- Cs$_2$RbMn$_2$F$_9$ (P6$_3$/mmc): r2SCAN highest spin moment of any atom 3.770 μ_B